We ran r2SCAN+D3(BJ) on trigonal HfTi2S4Se2 in #164 and found that its formation energy is -1.6 eV per atom. When HfZrLiZn in P4mm is calculated with r2SCAN meta-GGA, the formation energy is 0.1 eV per atom. We ran WC on tetragonal Pb3S2Se in #139 (remark: doubtful: it includes the strain energy of another functional's geometry) and found that its formation energy is -0.6 eV per atom. When Ti3Se5S in P31m is calculated with MACE-MPA-0 (machine-learned potential) (remark: doubtful: it includes the strain energy of another functional's geometry), the formation energy is -1.1 eV per atom. We ran HSE06 hybrid DFT on B19 TiPd and found that its formation energy is -0.6 eV per atom. We ran AM05 on rhombohedral YCd2PO6 in #148 (remark: doubtful: it includes the strain energy of another functional's geometry) and found that its formation energy is -2.0 eV per atom. We ran DFT-LDA on β-bismuth tetratitanate and found that its formation energy is -2.8 eV per atom. We ran SCAN on cubic intermetallic MgLaAuGa in #216 and found that its formation energy is -0.7 eV per atom. When tetragonal calcium palladium gold phosphide (CaPdAuP2) in #119 is calculated with DFT-LDA, the formation energy is -0.7 eV per atom. When TiCr3 in Immm is calculated with r2SCAN meta-GGA, the formation energy is 0.2 eV per atom. We ran DFT (PBEsol) on Pb3SiGe4 in Amm2 and found that its formation energy is 0.3 eV per atom. When monoclinic BaLaBS4 in #12 is calculated with r2SCAN meta-GGA, the formation energy is -1.9 eV per atom. When orthorhombic GeGa2O4 in #40 is calculated with WC (remark: doubtful: it includes the strain energy of another functional's geometry), the formation energy is -1.5 eV per atom. We ran r2SCAN+rVV10 on tetragonal intermetallic TiNi2Cu in #119 and found that its formation energy is -0.3 eV per atom. We ran HSE06 hybrid DFT on KLaTi2O6 in C2/m and found that its formation energy is -3.1 eV per atom. When Na2ThBr6 in P-31m is calculated with r2SCAN+D3(BJ), the formation energy is -2.1 eV per atom.